- zinc-blende boron arsenide, Cr atom occupying a B lattice site, +1 charge state with 2 unpaired e⁻: r²SCAN + T-matrix (remark: not checked against measurements; leaves out scattering by the defect's spin or reorientation) lowest resonance frequency of phonon scattering from scattering phase shifts, sharp and broad resonances alike 3.0 THz
- gas-phase reaction TiCpF3 → TiCpF2 + F: a collision-limit estimate on r²SCAN-D4//PBE0-D3(BJ) (remark: not checked against measurements) log10 of the upper-bound first-order rate constant (s⁻¹) in the high-pressure limit at 200 °C -42.7, log10 of the upper-bound first-order rate constant (s⁻¹) in the high-pressure limit at 300 °C -32.2, log10 of the upper-bound first-order rate constant (s⁻¹) in the high-pressure limit at 400 °C -24.9
- the gas-phase protolysis Ti(CH3)2Cp2 + HI → Ti(CH3)2CpI + CpH: transition-state theory with Eckart tunneling on PBE0-D3(BJ)//ωB97X-D3(BJ) (remark: the same calculation in ωB97M-V missed its lab check on rates) log₁₀ of the second-order rate constant (cm³ molecule⁻¹ s⁻¹) in the infinite-pressure limit at 100 °C -28.5, log₁₀ of the second-order rate constant (cm³ molecule⁻¹ s⁻¹) in the infinite-pressure limit at 200 °C -25.3, log₁₀ of the second-order rate constant (cm³ molecule⁻¹ s⁻¹) in the infinite-pressure limit at 300 °C -23.1, log₁₀ of the second-order rate constant (cm³ molecule⁻¹ s⁻¹) in the infinite-pressure limit at 400 °C -21.7
- gaseous Ru(O2CH)2, name: bis(formato)ruthenium: binary-encounter-Bethe (BEB) theory on G0W0 levels//ωB97X-D3(BJ) (remark: not checked against measurements) total electron-impact ionization cross section at 70 eV 15.8 Å², total electron-impact ionization cross section at 100 eV 16.1 Å², total electron-impact ionization cross section at 200 eV 13.7 Å², total electron-impact ionization cross section at 500 eV 8.50 Å², total electron-impact ionization cross section at 1000 eV 5.28 Å²
- symmetric Σ9 (221)[1-10] tilt boundary with Mn-for-Ru substitution in RuAl (CsCl prototype), 1.25 at/nm² of solute: RPBE (remark: not checked against measurements) segregation energy relative to the equivalent site in bulk RuAl (negative if bound), most stable site -0.31 eV
- gaseous Mo(EtCp)(CO)2, name: dicarbonyl(ethylcyclopentadienyl)molybdenum: G0W0@ωB97X-D3(BJ)//ωB97X-D3(BJ) (remark: not checked against measurements) ionization energy of occupied level 13, counted from the highest, degenerate levels grouped 14.7 eV, ionization energy of occupied level 14, counted from the highest, degenerate levels grouped 14.8 eV, ionization energy of occupied level 15, counted from the highest, degenerate levels grouped 14.8 eV, ionization energy of occupied level 16, counted from the highest, degenerate levels grouped 15.0 eV, ionization energy of occupied level 17, counted from the highest, degenerate levels grouped 15.7 eV, ionization energy of occupied level 18, counted from the highest, degenerate levels grouped 17.1 eV
- non-crystalline Ga2O3, Ga atom (with a share of the trapped electrons; neighbours O at 1.88, 1.90 and 1.94 Å; nearest metal Ga at 2.37 Å; 1.02 Å from the defect) at an O vacancy with one H 3.0 Å away (charge -1; as H on metal; the missing O was bonded to 3 Ga; the metals nearest to the vacant site are Ga at 1.0 Å, Ga at 1.8 Å, Ga at 2.5 Å, Ga at 3.0 Å and Ga at 3.2 Å): LAK on r²SCAN geometries (remark: such values missed their lab check; a learned potential made the glass; metals trap two of the electrons; includes a lasting rearrangement of the glass) ⁷¹Ga QCC (C_Q) -26.5 MHz, quadrupolar asymmetry 0.69
- α-arsenic triselenide, Be atom occupying an As lattice site, Wyckoff position 4e, coordinated by 3 Se at 2.42 Å on average: DD-RSH-CAM nearest-neighbour Be–Se distance, charge state +1 2.15 Å, off-center distance of the Be dopant, charge state +1 1.42 Å, nearest-neighbour Be–Se distance, charge state -1 2.13 Å, off-center distance of the Be dopant, charge state -1 1.02 Å
- added sulfur atom in amorphous Ti42Si8N50, average over simulation cells, zero-point energy not included: DFT-r2SCAN (remark: not checked against measurements; the glass itself settled at a site, which makes this unsure; a most stable site has a host atom moved to another place, and a lower one may have been missed; a cell of the glass isn't fully settled; a site's energy may be too low, if the glass itself settled; a learned potential made the glass) absorption energy per atom at the most stable site relative to triplet-state S2 gas -2.79 eV
- reactant complex of the gas-phase abstraction Ir(acac)3 + OH → Ir(CH3C(O)CHC(CH2)O)(acac)2 + H2O, doublet; acac: acetylacetonate: r²SCAN-D4//ωB97X-D3(BJ) (remark: not checked against measurements) enthalpy relative to the separated reactants at 298 K -56.7 kJ mol⁻¹
- cubic yttrium oxide, Ni atom occupying an Y lattice site, Y site with O coordination number 6 and average bond distance 2.28 Å, supercell moment 1 μB for charge +2, 0 μB for charge +1, metastable atomic arrangement for charge +2: DD-r²SCAN (remark: the same atoms are lower as another defect; such values missed their lab check) spectral width of the emission at T = 0 K (e⁻ capture, initial q = +2) 0.48 eV
- HN(CH3)2 on clean Ni(100), 1.04 intact molecules per nm²: vdW-DF2 shortest N-Ni bond length between adsorbate and surface 2.12 Å
- lone W adatom on the Zr-alloyed Mo(110) surface, with Zr in 25% of top-layer sites: r²SCAN+rVV10 (remark: the added element's arrangement is assumed) d_TS(ad–Mo), shortest, lowest-barrier hop 2.23 Å, z_TS − z_top(clean) for the lowest-barrier hop 1.61 Å, Bader charge at the transition state of the lowest-barrier hop -0.40 e, abs(m_s) of the adatom from Hirshfeld partitioning, saddle point of the lowest-barrier hop 0.00 μ_B
- (0001) surface of β-Si3N4 bearing 6.0 NH2 and 6.0 NH per square nanometer, band of the C-C stretch of CH2 bonded to C and Si (mixed with the rock of CH3 bonded to C; the higher in wavenumber of 2 such; one mode per cell) at the reacting site after the step N-H* + Si(nPr)Cl3 → N-Si(nPr)Cl2* + HCl, cell covering 1.5 square nanometres: r²SCAN+rVV10 (remark: such values missed their lab check in r2SCAN+rVV10; the product may have lower forms) harmonic vibrational frequency 1085 cm^-1
- hydroxylated hexagonal La2O3(0001) with a surface OH concentration of 10.0 × 10¹⁴ cm⁻², surface O atom (bonded to H and 2 La, and to Ti of the adsorbate; 0.1 Å above the adsorbate-free surface's top heavy atom) beside the adsorbed product of the step O-Ti(NMe2)3* + H2O → O-Ti(NMe2)2(OH)* + HNMe2 (earlier: Ti(NMe2)4 binds at O-H and loses NMe2 as HNMe2), surface coverage 0.83 nm⁻²: r²SCAN on r²SCAN+rVV10 geometries (remark: one of several forms of this termination; the surface is metastable, as it has a lower form; the product may have lower forms; a little less sure, as it converged slowly) net Bader charge of the core-ionized oxygen atom, core-hole charge included -0.84 e
- surface-bound atomic oxygen on ruthenium (10-11), oxygen in the energetically favored site, area density 1.5 nm⁻²: r²SCAN+rVV10 on rescaled rev-vdW-DF2 geometries (remark: the same calculation in rev-vdW-DF2 missed its lab check on pure metals) formation energy of adsorbed O from H2O(g) with H2(g) as by-product (negative means exothermic) -0.70 eV
- gallium zinc oxide (amorphous, 1 Ga per 5 Zn), O atom (bonded to 2 Ga and 2 Zn; 3.87 Å from the defect) at interstitial H (charge -1; as H on metal; nearest metals Zn at 1.6 Å, Zn at 1.8 Å, Zn at 3.1 Å, Zn at 3.2 Å and Ga at 3.3 Å): DFT-r2SCAN (remark: not checked against measurements; a learned potential made the glass; usually not the lowest form at this charge; without the cell's charged background, about 0.2 eV higher per unit of positive charge; with the core hole its sign may differ) initial-state ΔBE(O 1s) vs. the O mean in the defect-free film 0.46 eV, initial-state oxygen 1s core-electron binding energy minus that of the same atom without the defect -0.01 eV
- the reaction Ni(iPr-amd)2* → Ni(CH3CH(CH3)NC(CH3)NC(CH3)CH3)(iPr-amd)* + H* on Al/Ni-terminated NiAl(110) precovered with 7.3 CH3 per nm², 1.64 nm² cell, iPr-amd: N,N'-diisopropylacetamidinate: r²SCAN+rVV10//rev-vdW-DF2 (remark: the same calculation in rev-vdW-DF2 missed its lab check on clean surfaces' barriers; it binds differently on the clean surface) transition-state energy relative to that on the clean surface, both referenced to the gas phase 1.28 eV
- the aqueous oxidation of the Ge-Si bond of Ge(SiH3)(OH)F-SiH3 (a cluster model of SiGe) by HO2⁻, 3 further explicit waters, etchant at 1 mol/L, multistep oxidation: LC-ωPBE-D3(BJ)/SMD//B3LYP-D4 (remark: this method missed its lab check) G(reactant complex) − G(separated reactants) at 25 °C -1.1 kJ mol⁻¹, Gibbs free energy of the first intermediate (bond intact) relative to the separated reactants at 25 °C 1.0 kJ mol⁻¹, G_IM2 − ΣG(isolated reactants) at 25 °C (bond-cleaved intermediate with the vacated site unoccupied) -1.7 kJ mol⁻¹, Gibbs energy of the third transition state relative to the separated reactants (Ge-O forms, O-O breaks and H transfer, 25 °C) 42.1 kJ/mol, ΔG(separated reactants → product complex) at 25 °C -483.0 kJ mol⁻¹
- Cl on O's site in amorphous In-Ga oxide (In:Ga = 2:1), at an O site originally bonded to Ga at 1.85 Å, In at 2.17 Å, In at 2.18 Å, Ga at 2.23 Å: DFT-HSE06 (remark: a learned potential made the glass; not checked against measurements; one site in one model) Fermi level, counted upwards from the conduction band minimum, at which the ion takes two electrons and parts into a neutral O vacancy and a distant ion (charge +1) 0.52 eV
- SiH2I2 adsorbed on Si-terminated Mo3Si(110) precovered with 14.8 F per nm², 1.35 nm² cell: rev-vdW-DF2 (remark: this method missed its lab check on clean surfaces; the surface itself rearranges; the layer rearranges into a lower form than its reference; an adsorbed state may be short-lived; it may split as it lands; may include a further rebuilding of the surface) adsorption energy (negative values indicate binding) -0.38 eV
- amorphous InGaZnO_x (In/Ga/Zn molar ratio 1/3/6), Zn atom (bonded to 4 O; 3.72 Å from the defect) at interstitial H (charge -1; as a hydroxyl; nearest metals Zn at 2.3 Å, Zn at 2.5 Å, Ga at 2.6 Å, Ga at 2.6 Å and Zn at 2.7 Å): HSE06 on r²SCAN geometries (remark: such values missed their lab check; a learned potential made the glass; it may ionize in a larger cell; metals trap two of the electrons, and in HSE06 such forms are almost never as stable as charge +1) ⁶⁷Zn C_Q 18.6 MHz
- monoclinic zirconia, N atom occupying an O lattice site paired with a F atom occupying an O lattice site, charge -1, spin 1/2, on the O site with 4 Zr at a mean 2.21 Å and the O site with 3 Zr at a mean 2.09 Å, about C1 symmetry, nucleus: O with 4 Zr at 2.14 to 2.27 Å, 3.87 Å from the atom with the most spin: DD-PBE0 on HSE06 geometries ¹⁷O A_iso -0.75 MHz, anisotropic ¹⁷O hyperfine coupling constant b (A∥ = a + 2b) -3.38 MHz, ¹⁷O C_Q -0.69 MHz, net spin within the atom's Voronoi cell 0.036 electrons
- Ag GB diffusion in fcc Rh (along the Σ7 (321)[-111] symmetric tilt GB): DFT-PBEsol (remark: the same calculation in r2SCAN missed its lab check) solute segregation energy from the preferred site in bulk rhodium (negative for binding) -0.29 eV
- gas-phase abstraction TaH3Cp2 + CH3 → TaH2Cp2 + CH4: ωB97X-D3(BJ) Δ_rS(298 K, 1 bar) -1.4 J/(mol K), reaction zero-point energy change ΔE_ZPE 13.8 kJ mol⁻¹
- low-cristobalite SiO2(101) covered with OCH3 at an areal density of 4.9 nm⁻², C atom (in CO; bonded to O, and to O and C of the surface) of reacted CO (turned into C2H3O (with CH3 from the slab, on O)), surface coverage 0.61 nm⁻²: r²SCAN on r²SCAN+rVV10 geometries (remark: other products may be lower; less sure, as electrons probably drifted into a level that the hole pulls down) net Bader charge of the core-ionized carbon atom, core-hole charge included 0.51 e, increase in the adsorbate's Bader electron population with the core hole (an overestimate of the charge transfer) 1.23
- HfO2:La (Pca2₁, 6.25% cation-site substitution, 1.56% of O sites vacant for charge balance), epitaxial constraint: polar phase (001), biaxial strain -1%, orientation of lowest energy for this phase, 1 SQS, Hf30La2O63: DFT-r2SCAN (remark: not checked against measurements) shortest pseudocubic lattice parameter 5.006 Å, b_pc (a_pc ≤ b_pc ≤ c_pc) 5.139 Å, maximum pseudocubic lattice parameter 5.228 Å
- WOF4(a) → WOF3(a) + F(a) on Si-terminated t-WSi2(112) predosed to a coverage of 6.4 Cl atoms/nm², 1.24 nm² of surface per periodic cell: rev-vdW-DF2 (remark: the layer has a lower arrangement that the search missed; the surface itself rearranges; may include a further rebuilding of the surface) stretched W-F bond length in the TS geometry (bond breaking) 2.79 Å, transition-state imaginary-mode wavenumber with immobile slab atoms, sign dropped 47 cm^-1, q_ads(TS), net Bader charge -0.54 e, ZPE correction to E_a,fwd -0.02 eV
- amorphous InGaZnO4 with 6.9 OH per nm², gain peak (mostly the O-H stretch of OH bonded to Al) in the infrared difference spectrum (after less before, reacting groups only, field normal to the surface, 20 cm-1 line width) of the step O-AlMe(OiPr)* + H2O → O-Al(OH)(OiPr)* + CH4 (earlier: AlMe2(OiPr) monomer binds at O-H and loses Me as CH4), 1.2 nm² cell: r²SCAN+rVV10 (remark: not checked against measurements; one small patch, and a learned potential made the glass; the product may have lower forms) IR intensity gain per cell, expressed as a single line of equal peak height 18 km/mol
- indium gallium oxide (amorphous, 3 In per 1 Ga), Ga atom (bonded to 4 O; 3.09 Å from the defect) at an O vacancy (charge +2; the missing O was bonded to 3 In; nearest metals In at 2.5 Å, In at 2.6 Å, In at 2.9 Å, Ga at 3.1 Å and In at 3.2 Å): LAK on r²SCAN geometries (remark: such values missed their lab check; a learned potential made the glass; includes a lasting rearrangement of the glass) ⁷¹Ga QCC (C_Q) 25.4 MHz
- hexagonal gallium nitride, Nb atom occupying a Ga lattice site, +1 charge state with 1 unpaired spin, without phonon-carrier scattering, isotropic average: HSE06 (partly with r²SCAN force constants) + T-matrix and Boltzmann transport (remark: the same calculation in r2SCAN missed its lab check on dopants that give free carriers; the defect's scattering is probably a little low; leaves out scattering by the defect's spin or reorientation; from a small supercell, whose images affect the defect strongly) k_L (300 K, defect conc. 1e17 cm⁻³) 238 W/(m K), phonon heat conductivity for 1 × 10¹⁸ defects per cubic centimetre at 300 K 231 W/(m K), κ_lat(300 K) at a defect concentration of 1×10¹⁹ cm⁻³ 194 W/(m K), κ_latt(300 K) at a defect concentration of 1×10²⁰ cm⁻³ 106 W/(m K), phononic thermal conductivity at 300 K with 1 × 10²¹ defects per cubic centimetre 32.8 W/(m K)
- one adsorbed silver atom at a step with a triangular microfacet (B type) on the (0001) surface of magnesium: RPBE (remark: the same calculation in r2SCAN+rVV10 missed its lab check on barriers; the adatom is metastable, as it's lower once it enters or rearranges the surface) activation energy for adatom hopping on the upper terrace 0.042 eV, activation energy for adatom hopping along the foot of the step 0.228 eV, barrier for adatom descent by rolling over the step edge, from the upper-edge site 0.159 eV, E_ES (hopping), descent saddle relative to terrace saddle 0.011 eV, descent saddle-point energy for the exchange mechanism, relative to the upper-edge adsorption site 0.052 eV, ESB for descent by exchange (descent transition state relative to terrace transition state) -0.095 eV